crystal	case	theory	remark	result
electron-impact ion-pair formation from gas-phase MoO2Cl(OH) giving MoOCl(OH)⁺ and O⁻	-	PBE0-D3(BJ)//ωB97X-D3(BJ)	not checked against measurements	reaction threshold energy from thermochemistry at 0 K 13.34 eV
AlMe2Cl adsorbed on bare Ru(0001)	coverage 0.99 per nm², intact	r2SCAN+rVV10	at best metastable, as a reacted form is lower in r2SCAN+rVV10	shortest bond from adsorbate Al to surface Ru 2.51 Å; shortest bond from adsorbate Cl to surface Ru 2.54 Å; shortest bond from adsorbate C to surface Ru 2.53 Å; largest change in Al-Cl bond length on adsorption 0.116 Å; largest change in Al-C bond length on adsorption 0.063 Å; largest change in C-H bond length on adsorption 0.014 Å